Simulation summary

H-terminated Si(001)-(2×1), reaction CH3(g) + H* → CH4(g) (abstraction by a radical) at a surface Ge atom next to Si, 2.36 nm² supercell / transition-state theory on HSE06-D3(BJ)//r2SCAN+rVV10 with a ωB97M-V cluster correction (remark: r2SCAN+rVV10 missed its lab check on barriers) / common logarithm of the reaction rate in s⁻¹ per open site under 1 Torr of reactant gas at 400 °C 4.1 / common logarithm of the reaction rate in s⁻¹ per open site under 1 Torr of reactant gas at 600 °C 4.3 / common logarithm of the reaction rate in s⁻¹ per open site under 1 Torr of reactant gas at 800 °C 4.4 / common logarithm of the reaction rate in s⁻¹ per open site under 1 Torr of reactant gas at 1000 °C 4.5
Al(CH3CH(CH2)CH3)3Cl adsorbed on Al-terminated D0₂₃-ZrAl3(110) / r2SCAN+rVV10//rev-vdW-DF2 (remark: the same calculation in rev-vdW-DF2 missed its lab check) / E_f (vs. Al(s), CH4(g), HCl(g), H2(g)) 5.79 eV
amorphous phase of WO3, reaction W-O + H2O → W-OH + H-O of one molecule with one W-O bond, for one 1.84 Å W–O bond selected for low product energy, attacked W coordinated by 4 O, leaving O by 2 W, W–O–W angle 122° / r2SCAN+rVV10 (remark: this method missed its lab check on reaction energies; a learned potential made the glass; its cells are open ones, with large voids; the search is unsure in glasses with a metal) / reaction energy relative to the gas-phase molecule and the pristine glass (negative = exothermic) -1.32 eV
Dy2O3 [Ia-3], interstitial Ru / r2SCAN with HSE06 band edges (remark: a lower state may be missing; a further charge may be stable) / lower end of the stable charge-state range -2 e
hafnon (hafnium silicate), vacancy on the O sublattice paired with Hf-site Ti, charge +2, atom: Hf with 7 O at 2.06 to 2.35 Å, 2.4 Å from the defect / PBEsol ΔSCF on r2SCAN geometries (remark: such values missed their lab check, which had only other elements; the frozen core may make Hf's shifts 10 to 20% too large) / Hf 4f BE shift vs. pristine crystal 0.74 eV
surface reaction SiH4* → SiH3* + H* over IrSi(011), Si-terminated, axes b < a < c, with a preadsorbed Si density of 7.6 per nm², surface cell area 1.57 nm² / rev-vdW-DF2 / stretched Si-H bond length in the TS geometry (bond breaking) 1.67 Å / imaginary frequency of the transition state (magnitude, rigid slab) 192 1/cm / total net Bader charge of the adsorbed species in the TS geometry -0.20 e / E_ZPE(TS) − E_ZPE(IS) -0.05 eV
molybdenum [#229], interstitial-interstitial H–O complex, supercell of 108 sites, pair distance 2.29 Å, 1 shared host neighbour, H with 4 and O with 4 neighbouring Mo / r²SCAN / change in total relaxation volume on association of the two defects 0.8 Å3 / maximum displacement d_max of the host atoms 0.29 Å / H Bader charge -0.51 e / nearest H–Mo separation 1.86 Å / O Bader charge -1.23 e / nearest O–Mo separation 1.94 Å
PtSSe (S-Pt-Se from the bottom) on ZrS2 bilayer in AbC CbA stacking, site letters run upward, cations lowercase and anions uppercase, layers constrained to equal in-plane lattice constants / r2SCAN+rVV10 (remark: not checked against measurements) / total energy minus that of the AbC AcB-stacked structure 81.24 meV per unit cell / interlayer gap Δz between the interfacial atomic planes 3.595 Å / potential step ΔV (upper minus lower vacuum) 855.0 mV
single Nb atom on free-standing ML h-BN with an N-rich 5-7 tilt grain boundary (N-N bonds, misorientation 21.8°), adsorption geometry, approach from the underside / r2SCAN+rVV10 / q_Bader(Nb) 0.22 e / local magnetic moment on the Nb atom from Hirshfeld partitioning 4.33 Bohr magnetons / total magnetization 5 Bohr magnetons / minimum Nb–N separation 2.28 Å
amorphous Al2O3 on amorphous InGaZnO4, Al atom (bonded to 4 O at 1.74 to 2.15 Å and 1 S at 2.35 Å; bonded to the added S; 3.3 Å into the amorphous Al2O3 from the interface) at an O vacancy with added S (charge +2; 5.6 Å into the amorphous Al2O3 from the interface) in a stack / r2SCAN ΔSCF on HSE06 geometries (remark: atoms' shifts narrowly missed their lab check; one small model of the interface; includes a wider rearrangement of the stack; the frozen core made Al's shifts 12% off in test molecules) / Al 2p BE shift (reference: mean peak position inside the amorphous Al2O3, defect absent) 0.82 eV
[La(C2H4NO2)(OH)(H2O)7]+ (solvent: water), tricapped trigonal prismatic, singlet, ligand bound by 1 carboxyl O; ligand, in any protonation state: glycinate / ωB97M-V/SMD//B3LYP-D4 with no outer waters / energy of the highest occupied molecular orbital -9.794 eV / LUMO energy level (E_LUMO, potentially a diffuse state) 0.402 eV / gas-to-solution transfer energy (continuum solvent model) -409.4 kJ mol⁻¹ / dipole moment about the center of mass 11.61 D
α-cristobalite SiO2(101) with a single-silanol surface concentration of 4.9 × 10¹⁴ cm⁻², reaction Y-O-H* + ZrCl4 → Y-O-ZrCl3* + HCl (next cycle's ligand exchange; following O-H* + YCp3 → O-Y(C5H5)2* + CpH and then O-Y(C5H5)2* + H2O → O-Y(C5H5)(OH)* + CpH and then O-Y(C5H5)(OH)* + H2O → O-Y(OH)2* + CpH; the grafted Y is bonded to three O and one OH of the surface), 1.63 nm² supercell / HSE06-D3(BJ)//r2SCAN+rVV10 with a ωB97M-V cluster correction (remark: r2SCAN+rVV10 missed its lab check on barriers; a surface group had already gained or lost an atom, unlike in the equation; the starting fragment isn't quite the equation's) / intrinsic activation energy (adsorbed state to transition state) 1.40 eV / relative energy of the TS (separated reactants = 0) -1.35 eV / ΔE‡_rev (adsorbed products → TS) 0.08 eV / effective activation barrier E_eff (maximum height of any state above any preceding state, desorption included) 1.84 eV
gaseous Rh(PF3)4, name: tetrakis(trifluorophosphine)rhodium / G0W0@ωB97X-D3(BJ)//ωB97X-D3(BJ) (remark: not checked against measurements) / binding energy of the occupied level numbered 1 from the HOMO, degenerate sets counted once 8.0 eV / binding energy of the occupied level numbered 2 from the HOMO, degenerate sets counted once 9.3 eV / binding energy of the occupied level numbered 3 from the HOMO, degenerate sets counted once 9.6 eV / binding energy of the occupied level numbered 4 from the HOMO, degenerate sets counted once 9.9 eV / binding energy of the occupied level numbered 5 from the HOMO, degenerate sets counted once 10.4 eV / binding energy of the occupied level numbered 6 from the HOMO, degenerate sets counted once 11.5 eV
carbon [#227], Au substitutional, charge -1, spin 1, about C3v symmetry, nucleus: C with 4 C at 1.48 to 1.57 Å, 2.55 Å from the atom with the most spin, mean of 3 alike / DD-PBE0 on HSE06 geometries / carbon-13 contact hyperfine coupling 5.23 MHz / anisotropic ¹³C HFC A_aniso (A∥ = A_iso + 2A_aniso) 0.73 MHz / net spin within the atom's Voronoi cell 0.015 electrons
amorphous Ga2O3, reaction Ga-O + HF → Ga-F + H-O of one molecule with one Ga-O bond, at one 1.84 Å bond picked as typical, with the attacked Ga bonded to 5 O, and the leaving O to 3 Ga at angles of 99° and 129° to the bond / PBE0-D3(BJ) on r2SCAN+rVV10 geometries (remark: a learned potential made the glass; the attacked bond doesn't fully break) / computed transition-state band gap at Γ 4.33 eV / computed band gap E_g of the simulation cell (Γ point, product) 4.41 eV
gaseous Ru(NH2), name: amidoruthenium / binary-encounter-Bethe (BEB) theory on Hartree-Fock orbitals with an ωB97M-V threshold (remark: not checked against measurements) / 8 eV total electron ionisation (EI) cross-section 0.116 Å²
monoclinic arsenic selenide [#14], Mn at an interstitial site / r2SCAN+rVV10 (remark: this charge state isn't settled) / QTAIM charge of the Mn atom with the defect in the 0 charge state 0.94 e
reaction Ti(C6H6)2* → Ti(cyclo[CCHCHCHCHCH])(C6H6)* + H* on Si-terminated C54-TiSi2(111) precovered with 8.8 Cl per nm², surface cell area 1.82 nm² / rev-vdW-DF2 (remark: this method missed its lab check on clean surfaces' barriers; the surface itself rearranges; an adsorbed state may be short-lived; the layer has a lower arrangement that the search missed; the barrier may be far too high, as the path may not begin at the reactant's lowest pose; the layer rearranges into a higher form than its reference, and a lower one may exist; may include a further rebuilding of the surface; only an estimate, as no saddle converged) / activation barrier relative to the adsorbed reactant 1.01 eV
bare (0001)-oriented ruthenium surface, ordered monolayer of the carboxylic acid C7H5F9O2 (R-COOH → RCOO* + ½ H2, R = 1H,1H,2H,2H-perfluorohexyl), 2.27 molecules per square nanometre, with 1 in the computational cell / optB88-vdW on rev-vdW-DF2 geometries (remark: this kind of calculation missed its lab check; such changes were mostly too negative; noisy by about 0.05 eV) / change in work function after coating (Δφ) -0.72 eV
two-dimensional MoS2 monolayer, one impact of a neutral 50 eV Ar atom, angle to normal: 75°, impact parameters: 1.18 Å and 0.63 Å (two top-layer S atoms), slab temperature: 0 K, time: at max. force on projectile / r²SCAN (remark: not checked against measurements; one trajectory, not a mean) / E_pot − E_pot(slab at rest, projectile at ∞) 6.12 eV
antimony-doped GeO2 in the rutile (P42/mnm) structure (Sb on 6.25% of Ge sites, 2.2×10²¹ Sb atoms per cm³), periodic dopants in charge state q = 0, undoped lattice parameters from r2SCAN, w/o SOC / TASK on r2SCAN geometries (remark: not checked against measurements) / Ω_cell × rms electron–dopant matrix element M_kk′ for k and k′ 0.90 Å⁻¹ apart at 1.89 eV from the band edge 110 eV Å³
surface obtained by adding 5.6 S atoms per nm² to bare Cu(110), recoil ejection of S from the surface, one trajectory with 5.351 eV imparted along the outward normal to the topmost atom, S, held to the surface by 5 S-Cu bonds, 0.72 nm² surface cell at 0 K / r2SCAN molecular dynamics / outward normal displacement of S at t = 9.41 fs 0.52 Å / outward normal displacement of S at t = 20.47 fs 1.05 Å / outward normal displacement of S at t = 34.8 fs 1.58 Å / outward normal displacement of S at t = 50.97 fs 2.02 Å / outward normal displacement of S at t = 75.64 fs 2.52 Å / outward normal displacement of S at t = 109.61 fs 3.03 Å
HfCp(NMe2)3 adsorbed on bare monoclinic HfO2(001), coverage 0.95 per nm², intact / RPBE-D3//r2SCAN+rVV10 (remark: not checked against measurements; partly dissociated, with a bond stretched by over 18%; the surface is metastable, as it has a lower form; a bond of the surface opens) / adsorption energy E_ads (negative = exothermic) -3.06 eV
Si–O bond cleavage in SiH(CH3)2-OSiH3 (silylated oxide or low-k film cluster model) by HF2⁻ in aqueous solution, associative pathway, 3 additional explicit waters, etchant concentration 1 mol/L / r2SCAN-D4/SMD//B3LYP-D4 (remark: this method missed its lab check) / Gibbs free energy barrier at 25 °C (largest rise from the reactants or any preceding minimum) 81.3 kJ mol⁻¹ / log10 of the pseudo-first-order Eyring rate constant per bond in s⁻¹ at 25 °C and 1 mol/L etchant -1.4
interstitial O near the interface of amorphous Al2O3 on amorphous In3GaZn2O8, 2.3 Å into the amorphous Al2O3 from interface 1, bonded to 2 O at charge +2, bonded to 1 Al + 1 In + 1 Zn at charge -2 / r²SCAN (remark: one site in one model; a metastable level in HSE06; the glass itself may hold the carrier; its depth differs with its charge; the same calculation in HSE06 missed its lab check) / (-1/-2) charge transition level above the VBM of amorphous In3GaZn2O8 1.01 eV
amorphous In-Ga-Zn oxide (In:Ga:Zn = 2:3:1), H atom (neighbours Zn at 1.70 Å (which has 3 O), In at 1.91 Å (3 O); nearest O at 2.44 and 2.51 Å) at an O vacancy holding one H (charge -1; as H on metal; the missing O was bonded to 2 In, 1 Ga and 1 Zn; nearest metals In at 1.7 Å, Zn at 2.2 Å, Ga at 2.3 Å, In at 3.1 Å and Ga at 3.4 Å) / LAK on r2SCAN geometries (remark: such values missed their lab check, which had only other elements; a learned potential made the glass; it may ionize in a larger cell; metals trap two of the electrons, and in HSE06 such forms are almost never as stable as charge +1; the sign means little, as η is near 1) / NQCC C_Q for ²H -0.037 MHz / EFG asymmetry parameter η 0.97
gaseous Rh(MeCp)2, name: bis(methylcyclopentadienyl)rhodium / G0W0@ωB97X-D3(BJ)//ωB97X-D3(BJ) (remark: not checked against measurements) / binding energy of the occupied level numbered 19 from the HOMO, degenerate sets counted once 14.4 eV / binding energy of the occupied level numbered 20 from the HOMO, degenerate sets counted once 14.5 eV / binding energy of the occupied level numbered 21 from the HOMO, degenerate sets counted once 14.7 eV / binding energy of the occupied level numbered 22 from the HOMO, degenerate sets counted once 16.6 eV / binding energy of the occupied level numbered 23 from the HOMO, degenerate sets counted once 17.5 eV / binding energy of the occupied level numbered 24 from the HOMO, degenerate sets counted once 17.8 eV
ordered In0.5Ga0.5As, gallium recoil atom, CuAu-ordered ZB, knock-on atom with 4 As neighbours, 144-atom box at 0 K, near-[-1-1-1] recoil (≈3° off), 68° off the nearest bond, undeflected path passing 2.2 Å from the In atom 3.5 Å ahead, single 7.57 eV recoil run / PBEsol on r2SCAN geometries (remark: not checked against measurements) / maximum potential energy along the trajectory relative to the perfect crystal 5.61 eV
CO at the mono-F-terminated Si(111) surface, one F per topmost Si, adsorbed without dissociation, 0.87/nm² / rev-vdW-DF2//r2SCAN+rVV10 (remark: not checked against measurements; an idealized termination) / adsorption energy E_ads (negative = exothermic) -0.07 eV
ordered AlSb0.125As0.875 [#216], Al-site K, ordered alloy, 16e Wyckoff site, 4-fold As coordination, average bond length 2.48 Å / r2SCAN with HSE06 band edges + a polaron self-interaction correction / ε(−/2−) − E_v 1.32 eV / E_c − ε(−/2−) 0.33 eV
Ge-O bond breaking in the cluster Ge(GeH3)3-OGeH3, modelling the native oxide of germanium, by HF2⁻ in aqueous solution, associative pathway, 3 additional explicit waters, etchant concentration 1 mol/L / ωB97M-V/SMD//B3LYP-D4 (remark: this method missed its lab check) / Gibbs free energy barrier at 25 °C (largest rise from the reactants or any preceding minimum) 57.0 kJ mol⁻¹ / log10 of the pseudo-first-order Eyring rate constant per bond in s⁻¹ at 25 °C and 1 mol/L etchant 2.8 / per-bond log_10(k_TST/L mol⁻¹ s⁻¹) at 25 °C in the dilute limit 2.8
InSb (F-43m) with S on 3.12% of the Sb sites (4.5×10²⁰ cm⁻³), periodic array of neutral dopants, at the undoped r2SCAN+rVV10 lattice, no spin-orbit coupling / HSE06 on r2SCAN geometries (remark: this method missed its lab check) / computed carrier-induced bandgap shift at matched electron density (undoped host, uniform neutralising background) -0.012 eV